Crystal, System, Functional, Remark, ν̃_harm [cm⁻¹]
α-cristobalite SiO2(101) surface with 4.9 single silanol groups per nm², "band of the Si-O stretch of OH bonded to Si (mixed with the bend of OH bonded to Si; motion of the slab's own bonds; the lower in wavenumber of 2 such; one mode per cell) at the reacting site before the step O-Hf(C5H5)2Cl* + H2O → O-Hf(C5H5)2(OH)* + HCl (earlier: HfCp2Cl2 binds at O-H and loses Cl as HCl), 1.6 nm² cell", rev-vdW-DF2, such values missed their lab check in r2SCAN+rVV10, 866